DFT results

According to r2SCAN, BaMn3S4 in Pa-3 has a net magnetization of 0.0 μ_B/atom.

According to r2SCAN, FeIrO3 in P63/mmc has a net magnetization of 0.0 μ_B/atom.

At the r2SCAN level, boron trioxide in R-3c shows a net magnetization of 0.0 μ_B/atom.

At the r2SCANh level, A-type yttria shows a net magnetization of 0.0 μ_B/atom.

According to r2SCAN+rVV10, MnFeSnSe3 in Pm (remark: the magnetic order is undecided) has a net magnetization of 0.0 μ_B/atom.

According to r2SCAN+U, TiV2O5 in Cmcm has a net magnetization of 0.0 μ_B/atom.

According to r2SCAN, Fe5Be5GaSi4 in I4 has a net magnetization of 0.0 μ_B/atom.

According to HSEsol, Na4HgS3 in Amm2 has a net magnetization of 0.0 μ_B/atom.